Calculated properties

H<sub>3</sub>PO<sub>4</sub>-mediated Si–O bond scission in the SiGe model cluster SiH<sub>2</sub>(GeH<sub>3</sub>)-OH in water, 1 M etchant, +3 explicit H2O, direct reaction, no adduct formed / ωB97M-V/SMD//B3LYP-D4 (remark: this method missed its lab check) / gas-phase electronic term ΔE‡_gas of the Gibbs energy of activation at 25 °C 23.5 kJ/mol / continuum solvation correction ΔΔG_solv to the free-energy barrier at 25 °C -9.9 kJ/mol / contribution of the zero-point energy change to the free energy of activation at 25 °C 0.9 kJ/mol / thermal enthalpy part of the Gibbs energy barrier at 25 °C -2.2 kJ/mol / −TΔ‡S (25 °C) 55.1 kJ/mol
interstitial oxygen near the 4H-SiC(1-100)/SiO<sub>2</sub> interface, d = 0.1 Å into a-SiO<sub>2</sub> (interface 2), coordination 1 C + 2 Si for charge +2 and 2 Si for charge -2 / HSE06 (remark: one site in one model) / total spin magnetization in charge state 0 0.00 μB / closest-neighbor bond length of the O atom, to C, charge state 0 1.365 Å / intrinsic atomic orbital charge, O atom, q = 0 -0.64 e
cubic silicon carbide (space group No. 216), V on Si's site at the C core of the 90° Shockley partial, Burgers vector 1/6⟨112⟩, line along ⟨110⟩, glide plane (111), core structure: glide set, with the double-period reconstruction, one defect per 12.3 Å of line / HSE06 on r²SCAN geometries (remark: not checked against measurements) / lowest-formation-energy charge state in the dislocation core, E<sub>F</sub> at midgap 0.00 e / thermodynamically stable defect charge state in bulk, midgap Fermi level 1 e / (+1/0) transition level above the bulk valence band maximum for the defect at the dislocation core 0.78 eV / (0/-1) transition level above the bulk valence band maximum for the defect at the dislocation core 1.86 eV / ε(+1/0) − E<sub>VBM</sub> in the bulk 1.16 eV / ε(0/-1) − E<sub>VBM</sub> in the bulk 2.08 eV
Ni interstitial in a-MgAl<sub>2</sub>O<sub>4</sub>, q = +3, E<sub>F</sub> = E<sub>g</sub>/2 above the VBM, average of the lowest-energy sites of all cells / DD-PBE0 on r²SCAN geometries (remark: not checked against measurements; a learned potential made the glass; charge or spin leaves the guest in some cells; this method may prefer other sites) / solution energy referenced to the isolated Ni atom -0.42 eV
hexagonal tungsten carbide (space group No. 187), free-standing 1.28 nm thick (0001) film, 9 atomic planes, W termination on each side, ordered Cl adsorption on the top surface at 6.8 atoms nm⁻², [11-20] transport at 300 K / PBEsol + non-self-consistent spin-orbit coupling on rescaled r²SCAN geometries (remark: not checked against measurements; the adsorbed atoms are so close that they probably repel and overlap) / conductance per unit width in the ballistic limit (Fermi energy shifted by -0.2 eV) 5.80 G₀/nm / conductance per unit width in the ballistic limit (Fermi energy shifted by -0.1 eV) 5.91 G₀/nm / conductance per unit width in the ballistic limit (Fermi energy shifted by +0.1 eV) 6.35 G₀/nm / conductance per unit width in the ballistic limit (Fermi energy shifted by +0.2 eV) 6.73 G₀/nm
interstitially incorporated O close to where an amorphous Al<sub>2</sub>O<sub>3</sub> film meets a single layer of MoS<sub>2</sub>, 0.2 Å into the monolayer MoS2 from interface 1, bonded to 1 S at charge 0, bonded to 1 Al + 1 S at charge -2, Fermi level at the VBM of monolayer MoS2, against O2 molecules / r²SCAN+rVV10 (remark: one site in one model; includes a wider rearrangement of the stack; the defect moves or rebonds away from this site; not converged with the cell's size; not checked against measurements) / defect formation energy in charge state 0 -0.71 eV
polar Pca2_1 Hf<sub>0.5</sub>Zr<sub>0.5</sub>O<sub>2</sub>(001) slab between the (110) faces of two molybdenum electrodes shorted together, 8 cation planes thick, ordered alloy, bcc Mo strained to fit the film, abrupt single-domain model, polarization counted from cubic fluorite, with Sc in place of all the outermost cations and 1/2 O removed for each outermost cation at its top interface, at the bottom electrode / LDA on r²SCAN+rVV10 geometries (remark: the same calculation in r2SCAN+rVV10 missed its lab check; includes any change in the interface's bonding) / change in electron Schottky barrier height on polarization reversal (P away from minus toward the electrode) 0.00 eV
atomic C on the Mo(100) surface, 1.3 C atoms/nm², most stable site / rev-vdW-DF2 / vertical position of C above the clean surface's outermost atoms 0.60 Å / minimum C–Mo interatomic distance 2.15 Å / atoms-in-molecules (AIM) charge of carbon -1.26 e
interstitial H near the interface of amorphous Al2O3 on bixbyite In2O3(001), 1.3 Å into the bixbyite In2O3 from interface 2, bonded to 1 O at charge +1, bonded to 1 In at charge -1 / HSE06 (remark: one site in one model; shallow levels aren't counted) / stable net charge for E<sub>F</sub> anywhere between E<sub>v</sub> and E<sub>c</sub> of bixbyite In<sub>2</sub>O<sub>3</sub> 1 e
HfZrO4 (space group P21), Rh on Hf's site, an ordered alloy / r²SCAN with HSE06 band edges (remark: less sure for a partly filled d or f shell; the host's gap may be too narrow) / transition level ε(−/2−) measured from the VBM 3.64 eV / transition level ε(−/2−) measured down from the CBM 2.07 eV / transition level ε(2−/3−) measured from the VBM 4.05 eV / transition level ε(2−/3−) measured down from the CBM 1.66 eV
an O vacancy in amorphous Ga2O3, 180-atom sample no. 1, Fermi level at the conduction band minimum, against ½O2 / DD-PBE0 (remark: a learned potential made the glass; not checked against measurements) / combined formation (lowest) and long-range migration energy, E<sub>f</sub> + E<sub>b</sub>, in the +2 charge state 6.82 eV
clean (-111) face of HfO<sub>2</sub> in the monoclinic phase, Nb atom (in Cl4Nb; bonded to 4 Cl, and to 2 O of the surface) of reacted NbCl5 (split into Cl4Nb (on Hf and O) and Cl (on Hf)), surface coverage 0.76 nm⁻² / r²SCAN+rVV10 (remark: other products may be lower) / smallest bond length d(Nb–Cl) 2.28 Å / distance from Nb to its farthest bonded Cl neighbor 2.55 Å / length of the shortest bond from niobium to surface oxygen 1.82 Å / max. Nb-O bond length (adsorbate-substrate) 2.02 Å / Δz above the uppermost heavy atom of the adsorbate-free surface 1.3 Å
Cl substituting for O in a stack of amorphous HfO<sub>2</sub> sandwiched between TiN(001) electrodes, interface #1, 8.5 Å from the electrode's outermost atomic layer, in amorphous HfO<sub>2</sub>, CN = 3 (Hf), 8.6×10¹³/cm² / HSE06 (remark: one site in one model; includes a wider rearrangement of the stack; not checked against measurements) / ΔE<sub>f</sub> at the gate-electrode Fermi level, Cl<sub>2</sub> and O<sub>2</sub> molecules as references 4.82 eV
amorphous In-Ga-Zn oxide (In:Ga:Zn = 1:1:4), Ga atom (neighbours O at 1.83, 1.85 and 1.87 Å; H at 1.63 Å; nearest metal Zn at 2.97 Å; 1.63 Å from the defect) at an O vacancy holding two H (charge 0; as two H on metals; the missing O was bonded to 1 In, 1 Ga and 2 Zn; nearest metals Ga at 1.8 Å, Zn at 2.1 Å, In at 2.4 Å, Zn at 2.6 Å and Ga at 3.3 Å) / r²SCAN (remark: not checked against measurements; a learned potential made the glass; with the core hole its sign may differ) / initial-state gallium 1s core-electron binding energy minus its mean value in the film without defects 0.55 eV / initial-state Ga 1s core-level shift (CLS) from the same atom's binding energy in the pristine structure 0.45 eV
uncoated RuO<sub>2</sub>(110) substrate, ordered monolayer of C6H6O (R-OH → RO* + H*, R = phenyl, H* on a surface anion), grafting density 5.1 molecules/nm², 2 per simulation cell / rev-vdW-DF2 (remark: not checked against measurements; r2SCAN+rVV10's magnetism here may be an artefact; without spin, though the layer may be magnetic) / per-molecule reaction energy ΔE<sub>r</sub> (from the uncoated surface and gaseous reactant, ΔE<sub>r</sub> < 0 favorable) -1.73 eV / area-normalized reaction energy with respect to the uncoated substrate and the vapor (negative values favorable) -8.8 eV/nm²
Br/Si<sub>0.5</sub>Ge<sub>0.5</sub>(100)-p(2×2) (buckled dimers) at 9.8 Br nm⁻², from the clean surface, 1.23 nm² surface cell / rev-vdW-DF2//r²SCAN+rVV10 (remark: a rebuilt layer, which a real surface needn't reach; one random arrangement of the alloy; r2SCAN+rVV10 missed its lab check on level shifts) / vacuum level shift relative to the unmodified surface, referenced to the electrostatic potential deep in the slab 0.44 eV
wurtzite AlN (space group P63mc), Sc on Al's site next to interstitial N, charge -1 / r²SCAN / mean QTAIM charge q(Al) of 2 atoms 2.9 Å from the centre of the defect 2.40 e / mean QTAIM charge q(N) of 2 atoms 3.1 Å from the centre of the defect -2.38 e / N Bader charge (one atom, 3.5 Å from the defect center) -2.39 e / Al Bader charge (one atom, 3.6 Å from the defect center) 2.40 e / Al Bader charge (one atom, 3.8 Å from the defect center) 2.40 e / mean QTAIM charge q(N) of 2 atoms 3.9 Å from the centre of the defect -2.40 e
bare Al(111), ordered monolayer of the amine C10H6F17N (R-NH2 → RNH2*, R = 1H,1H,2H,2H-perfluorodecyl), 3.63 molecules per nm², 1 per cell / r²SCAN+rVV10 on rev-vdW-DF2 geometries (remark: this kind of calculation missed its lab check; such changes were mostly too negative; a thicker slab binds a little more weakly) / overlayer-induced change in work function ΔW -1.48 eV
cubic ordered AlSb<sub>0.125</sub>As<sub>0.875</sub> (space group No. 216), point defect Ba<sub>Al</sub>, ordered alloy, 16e site, CN = 4 (As), mean bond 2.48 Å, Ba at -2.39 eV and Al at -0.4 eV relative to their elemental phases, under the growth that favours the defect most / r²SCAN with HSE06 band edges (remark: not converged with the cell's size; not checked against measurements) / formation energy (charge 0, Fermi level at VBM) 3.43 eV / formation energy (charge -1, Fermi level at VBM) 4.25 eV / formation energy with the Fermi level at midgap 3.42 eV
rhodium deposition on Rh(100) via successive Rh(EtCp)(chd) and N<sub>2</sub>H<sub>4</sub> thermal ALD half-cycles, doses: 10 Pa for 2 s then 100 Pa for 10 s, with 5 s purges, chd: 1,3-cyclohexadiene / a mean-field microkinetic model on rev-vdW-DF2 (worse than guessing on published processes) (remark: this model missed its lab check; the model has no sink for the precursor's carbon, so any that stays limits growth; no sign that the precursor is stable; rests on which adsorbates are assumed to crowd each other; the precursor may go on decomposing, so the real window may end far lower; near this end, the cycles swing, perhaps falsely, and their mean is taken) / ALD process window, max. temperature (50–400 °C scanned) 400 °C
the gas-phase protolysis SiI2(CH3)(N(CH3)2) + HI → SiI3N(CH3)2 + CH4 / PW6B95-D3(BJ)//ωB97X-D3(BJ) / ΔH<sub>rxn</sub> at 298 K -70.2 kJ/mol
clean GaAs(001)-β2(2×4), reaction CCl4(g) → CCl3* + Cl* (dissociative adsorption; CCl3 goes to the As atom and Cl to the Ga atom) at a threefold atom at the trench's edge and the dimer atom that it bears (bare Ga and bare As), 2.55 nm² cell / RPBE//r²SCAN+rVV10 (remark: r2SCAN+rVV10 missed its lab check on barriers; a carrier lies partly on the slab's underside; a spin crossing wasn't calculated; a structure isn't fully relaxed; its electronic state is in doubt; the path was followed in a higher electronic state) / E<sub>a</sub> from the adsorbed state 0.44 eV / apparent activation energy (TS relative to the separated reactants) 0.72 eV / reverse activation barrier E<sub>a</sub>(rev) 1.84 eV / ΔE‡_overall, largest rise from any state to a subsequent one 0.72 eV
amorphous Ga-Zn-O with Ga:Zn = 5:1, Ga atom (bonded to 5 O; to 4 O without the defect; 2.61 Å from the defect) at interstitial H (charge -1; as a hydroxyl; nearest metals Ga at 2.3 Å, Ga at 2.4 Å, Ga at 2.6 Å, Zn at 2.7 Å and Ga at 3.1 Å) / r²SCAN (remark: such values missed their lab check; a learned potential made the glass; metals trap two of the electrons) / ⁷¹Ga quadrupolar coupling constant C_Q -21.7 MHz / EFG asymmetry parameter η 0.58
interstitial H in the near-interface region of the Al<sub>2</sub>SiO<sub>5</sub>/GaN(0001) system, in GaN, 3.9 Å from the Ga-face GaN(0001)/Al<sub>2</sub>SiO<sub>5</sub> interface (no. 1), bonded to 1 N for q = +1 and 3 Ga for q = -1 / TASK (remark: one site in one model; one charge is only metastable; the H stays a proton, with its electrons on the stack's own atoms; the same calculation in HSE06 missed its lab check) / +1/0 CTL relative to the GaN VBM 3.22 eV
subsurface interstitial N under the W(100) surface, 1.2 N atoms/nm², most stable site up to 2.15 Å deep / BEEF-vdW on rescaled rev-vdW-DF2 geometries (remark: the same calculation in rev-vdW-DF2 missed its lab check on pure metals) / formation energy of absorbed N from gas-phase NH<sub>3</sub> with 3/2 H<sub>2</sub>(g) as by-product (negative means exothermic) 1.50 eV / energy relative to the N adatom 2.61 eV
amorphous In-Ga-Zn oxide (In:Ga:Zn = 2:1:3), O atom (bonded to 1 In, 1 Ga and 1 Zn; 3.05 Å from the defect) at an O vacancy holding one H (charge +1; as H on metal; the missing O was bonded to 2 In, 1 Ga and 1 Zn; nearest metals Ga at 1.7 Å, In at 2.2 Å, In at 2.5 Å, Zn at 2.5 Å and Ga at 3.2 Å) / LAK on r²SCAN geometries (remark: such values missed their lab check; a learned potential made the glass) / ¹⁷O quadrupolar coupling constant C_Q 3.82 MHz
GaF<sub>3</sub>(01-12) surface at its five-coordinated site, ligand transfer F* + BCl3 → Cl* + BFCl2, which hands Cl to a top Ga atom (originally bonded to 5 F), 2.01 nm² surface cell / rev-vdW-DF2//r²SCAN+rVV10 (remark: not checked against measurements) / energy of the deepest well located, relative to the separated reactants -1.72 eV
orthorhombic nickel monosilicide (space group No. 62), randomly placed Cu atoms on Ni sites, c = 3.1/100 per lattice site, or 6% relative to Ni sites only / GGA-PBEsol / typical Cu–Cu nearest-neighbor distance 4.15 Å / typical nearest-neighbor distance from Cu to Ni 2.62 Å / typical nearest-neighbor distance from Cu to Si 2.32 Å / typical Ni–Ni nearest-neighbor distance 2.64 Å / typical nearest-neighbor distance from Ni to Si 2.27 Å / typical Si–Si nearest-neighbor distance 2.65 Å
Si vacancy near the interface of HfO<sub>2</sub>/SiO<sub>2</sub> on Si<sub>0.5</sub>Ge<sub>0.5</sub>(001) pseudomorphically strained to Si, 7.4 Å into the Si0.5Ge0.5 from interface 1, the upper (001) face of Si0.5Ge0.5 against SiO2, at a site bonded to 4 Si, Fermi level at the VBM of Si0.5Ge0.5, against Si / HSE06 (remark: one site in one model; the defect moves or rebonds away from this site; its rebonding leaves an atom further out short of a bond; not converged with the cell's size; not checked against measurements) / defect formation energy in charge state +1 2.78 eV
the second intermediate in the aqueous cleavage of the Si-Si bond of Si(SiH3)(OH)2-SiH3 (a cluster model of silicon) by F⁻, 2 further explicit waters, etchant at 1 mol/L, associative path; at this point: with the bond broken and a new group on the center / ωB97M-V/SMD//B3LYP-D4 / intrinsic atomic orbital (IAO) charge on the Si center 1.57 e / IAO charge on the leaving Si -0.24 e / Wiberg bond index of the newly formed Si–F bond 0.58
a-SiCN:H (21 at.% H, Si<sub>46</sub>N<sub>32</sub>C<sub>26</sub>H<sub>28</sub>), reaction Si-N + H2 → Si-H + H-N of one molecule with one Si-N bond, transition-state structure, one representative bond of initial length 1.79 Å between the attacked Si (bound to 4 N) and the departing N (bound to 3 Si, at 115° and 124° to the bond) / r²SCAN+rVV10 (remark: the glass is a bond-switching model) / net atomic charge on the attacked Si (Bader) 2.95 e / net atomic charge of the leaving N from Bader analysis -2.13 e / Bader charge of the molecule's attacking hydrogen -0.49 e / QTAIM charge of the transferred H atom 0.32 e
gaseous SnMe2I2, name: diiododimethyltin / G0W0@ωB97X-D3(BJ)//ωB97X-D3(BJ) / binding energy of occupied level 1 counted down from the HOMO, degenerate levels counted once 9.5 eV